Calculated properties

[transition-state theory on ωB97M-V//r2SCAN+rVV10] a-SiO₂ with an OH site density of 4.1 sites/nm², reaction O-H* + Hf(NEtMe)4 → O-Hf(NEtMe)3* + HNEtMe (Hf(NEtMe)4 = tetrakis(ethylmethylamido)hafnium) at a full inhibitor layer of bis(dimethylamino)dimethylsilane (bound by SiMe2(NMe2)2 + H* → SiC4H12N* + C2H7N; 2.1 per nm²), less one molecule per cell,, 1.45 nm² periodic slab, gas held at 10 Pa (remark: not checked against measurements; one patch of a glass that a learned potential made; the reference layer relaxed to a lower form; the slab has a lower form; with estimated vibrations): Arrhenius activation energy of the surface reaction starting from the adsorbed state at 250 °C = 0.22 eV, log10 of the first-order rate constant for reaction of the adsorbed species, in s⁻¹, at 250 °C = 11.1, base-10 logarithm of the reverse rate coefficient in s⁻¹ at 250 °C = 1.2, log10(k_des/s⁻¹) of the gaseous product at 250 °C = 12.8, log10 γ (γ = reaction probability per collision) at 250 °C = -0.8